Crystal  Symmetry  Case  Functional  Remark  Result  expt.
N2 Ti1 Zr1(001) slab  #141  thickness t = 8.8 Å  PBEsol  -  work function 2.4 eV  -
romarchite (SnO)  -  2D sheet, 3-layer  rev-vdW-DF2  -  electron affinity 3.8 eV  SnO (P4/nmm): electron affinity 3.8 eV (printed film about 4 nm thick, UPS)
ZnIn8  -  (100) film, about 10 Å thick ({110} on the underlying cubic axes), with Hg for the outermost In  PBEsol  -  density of states within about 0.2 eV of the Fermi level 0.379 states/eV per atom  -
CuAl4  R-3m  -  r2SCAN  -  lattice constant a 2.799 Å; lattice constant c 33.00 Å; density 3.814 g/cm³; mean distance to the nearest neighbour 2.669 Å; shortest distance between two atoms 2.582 Å  -
1T-TiSe$_2$  -  iridium atom occupying a titanium lattice site (IrTi), 1 in every 9 substituted  HSE06  -  density of states within about 0.4 eV of the Fermi level 0.162 states/eV per atom  -
BaPtZn3  Cmc21  (010) surface, 18.0 Å film  r2SCAN  -  density of states within about 0.2 eV of the Fermi level 0.465 states/eV per atom  -
Ag2 Ge1 Rb2 S4  #15  sodium atom occupying a silver lattice site (NaAg) (site 1 of 2), 1 in every 8 substituted  optPBE-vdW  doubtful: it includes the strain energy of another functional's geometry  substitution energy -1.5 eV  -
Dy2AuAl6Si4  R-3m  -  PBEsol+SOC  not the ground state  density of states within about 0.4 eV of the Fermi level 0.888 states/eV per atom; largest spin moment on one atom 4.457 μB; largest orbital moment on one atom, in size 2.779 μB  -